{"compound": "TiGaF5", "space_group": "C2/c", "system": "neutral Ga vacancy, 28-atom cell, from the pure elements", "method": "MS-PBEl", "remark": "doubtful: it includes the strain energy of another functional's geometry", "defect formation energy [eV]": 0.74}
{"compound": "tetragonal HfTa2Si2", "space_group": "#127", "system": "neutral point defect Si_Hf, supercell size: 40 atoms, reference: pure elements", "method": "r2SCAN+SOC", "defect formation energy [eV]": 3.35}
{"compound": "monoclinic Hf7TiC8", "space_group": "#12", "system": "neutral point defect Ti_Hf (site 1 of 4), supercell size: 32 atoms, reference: pure elements", "method": "PET-OMAD-S (machine-learned potential)", "defect formation energy [eV]": 0.44}
{"compound": "orthorhombic Ga2Al5P7", "space_group": "#44", "system": "neutral point defect Al_i, supercell size: 28 atoms, reference: pure elements", "method": "MACE-MPA-0+D3(BJ) (machine-learned potential)", "defect formation energy [eV]": 2.78}
{"compound": "tetragonal YRh3P", "space_group": "#107", "system": "neutral point defect V_Y, supercell size: 25 atoms, reference: pure elements", "method": "GAM", "remark": "doubtful: it includes the strain energy of another functional's geometry", "defect formation energy [eV]": 3.82}
{"compound": "tetragonal Pd5HgSe", "space_group": "#123", "system": "neutral point defect V_Pd (12-fold site), supercell size: 28 atoms, reference: pure elements", "method": "r2SCAN-L", "remark": "doubtful: it includes the strain energy of another functional's geometry", "defect formation energy [eV]": 0.95}
{"compound": "ScVO3", "space_group": "Pnma", "system": "neutral F interstitial, 40-atom cell, from the pure elements", "method": "GAM", "remark": "doubtful: it includes the strain energy of another functional's geometry", "defect formation energy [eV]": -0.94}
{"compound": "ThIrSi3", "space_group": "I4mm", "system": "neutral Si-on-Ir antisite, under -2% of biaxial strain in the (001) plane (on the ordered crystal's own axes), 25-atom cell, from the pure elements", "method": "r2SCAN meta-GGA", "remark": "doubtful: it includes the strain energy of another functional's geometry", "defect formation energy [eV]": 4.54}
{"compound": "monoclinic Ca3Ag2Zn7", "space_group": "#12", "system": "neutral point defect V_Ca (20-fold site), supercell size: 36 atoms, reference: pure elements", "method": "r2SCAN meta-GGA", "defect formation energy [eV]": 2.43}
{"compound": "orthorhombic SnGeSi6", "space_group": "#25", "system": "neutral point defect V_Si (site 3 of 6), supercell size: 32 atoms, reference: pure elements", "method": "DFT-LDA", "remark": "doubtful: it includes the strain energy of another functional's geometry", "defect formation energy [eV]": 1.96}
{"compound": "La4PdAg3", "space_group": "Pmm2", "system": "neutral Ag vacancy (site 1 of 3), 32-atom cell, from the pure elements", "method": "PET-MAD-S 1.6 (machine-learned potential)", "defect formation energy [eV]": 0.96}
{"compound": "rhombohedral GaAl6P2As5", "space_group": "#160", "system": "neutral point defect V_As (site 1 of 5), supercell size: 42 atoms, reference: pure elements", "method": "BEEF-vdW", "remark": "doubtful: it includes the strain energy of another functional's geometry", "defect formation energy [eV]": 2.99}
{"compound": "monoclinic Co3In2O8", "space_group": "#12", "system": "neutral point defect In_i, supercell size: 26 atoms, reference: pure elements", "method": "N12", "remark": "doubtful: it includes the strain energy of another functional's geometry", "defect formation energy [eV]": 1.22}
{"compound": "rhombohedral SnGeSi14", "space_group": "#160", "system": "neutral point defect V_Si (site 14 of 14), supercell size: 48 atoms, reference: pure elements", "method": "mBEEF", "remark": "doubtful: it includes the strain energy of another functional's geometry", "defect formation energy [eV]": 2.23}
{"compound": "Ni2AuIn2", "space_group": "P3m1", "system": "neutral Au vacancy (11-fold site), 30-atom cell, from the pure elements", "method": "HSE06 hybrid DFT", "remark": "doubtful: it includes the strain energy of another functional's geometry", "defect formation energy [eV]": 1.74}
{"compound": "orthorhombic TiPtSi", "space_group": "#62", "system": "neutral point defect C_i, supercell size: 24 atoms, reference: pure elements", "method": "GGA-PBEsol", "defect formation energy [eV]": 2.03}